DFT results

Au3AgZn2 in No. 123 / MACE-MPA-0 (machine-learned potential) / elastic constant C44 43.02 GPa / Poisson's ratio (Hill average) 0.427
LuSbSe in I4/mmm / PBEsol / elastic constant C44 30.48 GPa / Poisson's ratio (Hill average) 0.279 / longitudinal speed of sound in a polycrystal 3.857 km/s / transverse speed of sound in a polycrystal 2.134 km/s / elastic Debye temperature 246.5 K
IrRhCdAl in F-43m / HSE06 / elastic constant C44 89.80 GPa / Poisson's ratio (Hill average) 0.321 / longitudinal speed of sound in a polycrystal 5.043 km/s / transverse speed of sound in a polycrystal 2.589 km/s / elastic Debye temperature 351.6 K
MnRuNiAl in No. 216 / HSE06 / elastic constant C44 117.7 GPa / largest spin moment on one atom 3.986 μB / Poisson's ratio (Hill average) 0.255 / longitudinal speed of sound in a polycrystal 6.143 km/s / transverse speed of sound in a polycrystal 3.523 km/s / elastic Debye temperature 495.9 K
Lu2TeS in No. 160 / PET-MAD-S 1.6 (machine-learned potential) / elastic constant C44 68.08 GPa / Poisson's ratio (Hill average) 0.245 / longitudinal speed of sound in a polycrystal 4.071 km/s / transverse speed of sound in a polycrystal 2.366 km/s / elastic Debye temperature 274.5 K
Ca2AuCu in No. 225 / AM05 / elastic constant C44 25.92 GPa / Poisson's ratio (Hill average) 0.300 / longitudinal speed of sound in a polycrystal 3.480 km/s / transverse speed of sound in a polycrystal 1.860 km/s / elastic Debye temperature 219.4 K
YTi2N3 in No. 164 / PET-OMat-S (machine-learned potential) / elastic constant C44 163.9 GPa / Poisson's ratio (Hill average) 0.227 / longitudinal speed of sound in a polycrystal 8.529 km/s / transverse speed of sound in a polycrystal 5.071 km/s / elastic Debye temperature 751.0 K
Sr3Ti2ZrO9 in No. 164 / rigid-ion Morse (force field) / elastic constant C44 88.12 GPa / Poisson's ratio (Hill average) 0.270 / longitudinal speed of sound in a polycrystal 7.558 km/s / transverse speed of sound in a polycrystal 4.241 km/s / elastic Debye temperature 600.8 K